bare β-Si3N4(10-10), recoil ejection of N from the surface, kick along the outward normal to the N atom, which has 2 N-Si bonds to the surface and is outermost, 1.32 nm² cell at 0 K, one trajectory after a recoil of 10.2 eV
functional: r2SCAN molecular dynamics
rise in potential energy 60.62 fs into the simulation: 8.25 eV

clean Si(100) (p(2×2), buckled dimers), one impact of a neutral 15 eV Ar atom, incident along the normal, aimed at a point 0.1 Å from the middle of the widest gap between the top atoms, on a line that passes 2.00 Å from Si 1.4 Å below the top and 0.10 Å from Si 2.7 Å below the top, slab at 0 K, depths below the host's highest atom, negative above it
functional: r2SCAN molecular dynamics
remark: one trajectory, not a mean
rise in potential energy 1.3 fs into the simulation: -0.02 eV
rise in potential energy 8.9 fs into the simulation: 0.04 eV
rise in potential energy 16.6 fs into the simulation: 0.36 eV
rise in potential energy 24.4 fs into the simulation: 1.48 eV
rise in potential energy 32.8 fs into the simulation: 4.65 eV
rise in potential energy 46.5 fs into the simulation: 9.28 eV

pristine W(100), one impact of a neutral 25 eV He atom, incident along the normal, on a line that passes 1.08 Å from W at the top and 1.44 Å from W 1.5 Å below the top, slab at 0 K, depths below the host's highest atom, negative above it
functional: r2SCAN molecular dynamics
remark: one trajectory, not a mean
rise in potential energy 39.8 fs into the simulation: 1.19 eV
rise in potential energy 81.1 fs into the simulation: 3.24 eV

uncovered (-111) face of HfO<sub>2</sub> in the monoclinic phase, one impact of a neutral 25 eV Cl atom, incident along the normal, on a line that passes 0.80 Å from O 1.2 Å below the top and 1.59 Å from Hf 1.2 Å below the top, slab at 0 K, depths below the host's highest atom, negative above it
functional: r2SCAN molecular dynamics
remark: one trajectory, not a mean
rise in potential energy 0.8 fs into the simulation: -0.16 eV
rise in potential energy 6.1 fs into the simulation: -0.35 eV
rise in potential energy 11.5 fs into the simulation: -0.59 eV
rise in potential energy 16.8 fs into the simulation: -0.18 eV
rise in potential energy 22.3 fs into the simulation: 2.77 eV
rise in potential energy 28.8 fs into the simulation: 11.06 eV

ML MoS<sub>2</sub>, one impact of a neutral 25 eV Ar atom, incident along the normal, aimed at a point 0.1 Å from the middle of the widest gap between the top atoms, on a line that passes 1.73 Å from S at the top and 1.87 Å from S at the top, slab at 0 K, depths below the host's highest atom, negative above it
functional: r2SCAN molecular dynamics
remark: one trajectory, not a mean
rise in potential energy 80.6 fs into the simulation: 20.23 eV
rise in potential energy 164.8 fs into the simulation: 19.98 eV
rise in potential energy 261.8 fs into the simulation: 16.54 eV
rise in potential energy 307.9 fs into the simulation: 9.61 eV
rise in potential energy 334.2 fs into the simulation: 8.92 eV
rise in potential energy 374.7 fs into the simulation: 7.75 eV

hydroxylated α-Al2O3(0001), with 15.3 bridging OH per nm², recoil ejection of OH from the surface, kick along the outward normal to the group OH as a whole, which has 2 O-Al bonds to the surface and whose O lies 0.86 Å below the highest atom, 1.37 nm² cell at 0 K, one trajectory after a recoil of 8.56 eV
functional: r2SCAN molecular dynamics
remark: the fragment may still share charge with the slab where its flight was stopped
rise in potential energy 49.03 fs into the simulation: 5.17 eV
rise in potential energy 57.86 fs into the simulation: 5.42 eV

pristine Pt(111), one impact of a neutral 6.8 eV Xe atom, incident at 45° from the normal, on a line that passes 1.37 Å from Pt at the top and 0.74 Å from Pt at the top, slab at 0 K, depths below the host's highest atom, negative above it
functional: r2SCAN molecular dynamics
remark: one trajectory, not a mean
rise in potential energy 1.3 fs into the simulation: -0.06 eV
rise in potential energy 24 fs into the simulation: -0.10 eV
rise in potential energy 44.4 fs into the simulation: -0.11 eV
rise in potential energy 64.9 fs into the simulation: -0.01 eV
rise in potential energy 85.6 fs into the simulation: 0.37 eV
rise in potential energy 107.9 fs into the simulation: 2.23 eV

bare Si0.5Ge0.5(100), with buckled dimers (p(2×2)), recoil ejection of Ge from the surface, kick along the outward normal to the Ge atom, which has 2 Ge-Ge and 1 Ge-Si bonds to the surface and is outermost, 1.22 nm² cell at 0 K, one trajectory after a recoil of 7.518 eV
functional: r2SCAN molecular dynamics
rise in potential energy 13.26 fs into the simulation: 0.82 eV
rise in potential energy 24.39 fs into the simulation: 2.04 eV
rise in potential energy 39.78 fs into the simulation: 3.39 eV
rise in potential energy 58.18 fs into the simulation: 4.27 eV
rise in potential energy 75.94 fs into the simulation: 4.78 eV
rise in potential energy 99.55 fs into the simulation: 5.35 eV

(0001)-oriented graphite, one impact of a neutral 5 eV Ar atom, incident at 45° from the normal, on a line that passes 1.90 Å from C at the top and 1.47 Å from C at the top, slab at 0 K, depths below the host's highest atom, negative above it
functional: r2SCAN molecular dynamics
remark: the total energy wasn't well conserved; one trajectory, not a mean
rise in potential energy 1.3 fs into the simulation: -0.03 eV
rise in potential energy 15.6 fs into the simulation: 0.08 eV
rise in potential energy 28.6 fs into the simulation: 0.59 eV
rise in potential energy 44.2 fs into the simulation: 1.56 eV
rise in potential energy 49.4 fs into the simulation: 1.76 eV
rise in potential energy 62.4 fs into the simulation: 1.80 eV

initially bare TiN(100), then modified (added Cl: 5.6 per nm²), recoil ejection of Cl from the surface, kick along the outward normal to the Cl atom, which has 1 Cl-Ti bond to the surface and is outermost, 0.71 nm² cell at 0 K, one trajectory after a recoil of 4.23 eV
functional: r2SCAN molecular dynamics
rise in potential energy 12.9 fs into the simulation: 1.00 eV
rise in potential energy 24.48 fs into the simulation: 1.94 eV
rise in potential energy 40.99 fs into the simulation: 2.82 eV
rise in potential energy 60.64 fs into the simulation: 3.23 eV
rise in potential energy 88.71 fs into the simulation: 3.09 eV

amorphous SiO<sub>2</sub> with a free OH surface concentration of 1.4 × 10¹⁴ cm⁻², one impact of a neutral 15 eV Ar atom, incident along the normal, aimed at a point 0.1 Å from the middle of the widest gap between the top atoms, on a line that passes 0.78 Å from O 3.4 Å below the top and 1.48 Å from Si 3.7 Å below the top, slab at 0 K, depths below the host's highest atom, negative above it
functional: r2SCAN molecular dynamics
remark: the total energy wasn't well conserved; one trajectory, not a mean; a learned potential made the glass
rise in potential energy 1.3 fs into the simulation: -0.03 eV
rise in potential energy 8.8 fs into the simulation: 0.01 eV
rise in potential energy 16.3 fs into the simulation: 0.31 eV
rise in potential energy 23.8 fs into the simulation: 1.70 eV
rise in potential energy 32.8 fs into the simulation: 5.35 eV
rise in potential energy 46.3 fs into the simulation: 7.62 eV

pristine Cu(111), one impact of a neutral 50 eV Ar atom, incident along the normal, aimed at a point 0.1 Å from the middle of the widest gap between the top atoms, on a line that passes 1.36 Å from Cu at the top and 1.47 Å from Cu at the top, slab at 0 K, depths below the host's highest atom, negative above it
functional: r2SCAN molecular dynamics
remark: one trajectory, not a mean
rise in potential energy 393.1 fs into the simulation: 15.24 eV